Computed values

[vdW-DF2] rhombohedral molybdenum(IV) sulfide, 2D sheet, 4 layers: hole eff. mass (directional harmonic avg.) = 0.846 m0
[vdW-DF] ordered In₀.₄Ga₀.₄Al₀.₂P₀.₂As₀.₈ in Cm: hole eff. mass (directional harmonic avg.) = 0.317 m0
[r²SCAN] GaN₈Sc₆Y in P1̄: hole eff. mass (directional harmonic avg.) = 0.380 m0, alloy formation enthalpy from the C2/m parent compounds Sc₃YN₄ and Sc₃GaN₄ = 21.27 meV/atom
[PBE] zinc silicon nitride in P3m1: hole eff. mass (directional harmonic avg.) = 0.650 m0
[PBEsol] ordered Ga₀.₆Al₀.₄As₀.₈Sb₀.₂ in Imm2: hole eff. mass (directional harmonic avg.) = 0.089 m0
[r2SCAN+D4] β-gallium(II) selenide in P6₃/mmc, 2D sheet, 1 layer: hole eff. mass (directional harmonic avg.) = 2.702 m0
[PBE] rhombohedral bismuth triselenide, 2D sheet, 3 layers (remark: doubtful): hole eff. mass (directional harmonic avg.) = 1.964 m0
[SCAN] half-Heusler LiZnAs in F-43m: hole eff. mass (directional harmonic avg.) = 0.153 m0
[PBE] AgLiNbO₆Ta in R3 (remark: doubtful): hole eff. mass (directional harmonic avg.) = 1.917 m0
[GLLB-SC] Zn5SSe2Te2 in Cm (remark: doubtful): hole eff. mass (directional harmonic avg.) = 0.260 m0
[PBE+D3] BiK₆S₈Sb in Cm (remark: doubtful): hole eff. mass (directional harmonic avg.) = 1.680 m0, alloy formation enthalpy from the Cmc21 parent compounds K₃SbS₄ and K₃BiS₄ = 0.280 meV/atom
[PBEsol] ordered Sn₀.₂Ge₀.₈S₀.₂Te₀.₈ in R3m (remark: doubtful): hole eff. mass (directional harmonic avg.) = 0.086 m0
[r²SCAN] cubic strontium titanium oxide in Pm3̄m (remark: doubtful): hole eff. mass (directional harmonic avg.) = 1.157 m0
[PBEsol] ordered MgSn₁.₅Ge₁.₅O₄ in Pm: hole eff. mass (directional harmonic avg.) = 3.094 m0
[rVV10] ordered Sn₀.₅Ge₀.₅Bi₂Te₄ in C2/m: hole eff. mass (directional harmonic avg.) = 0.101 m0
[PBEsol] Ag₃NaO₁₂Sb₂Ta₂ in R3: hole eff. mass (directional harmonic avg.) = 2.403 m0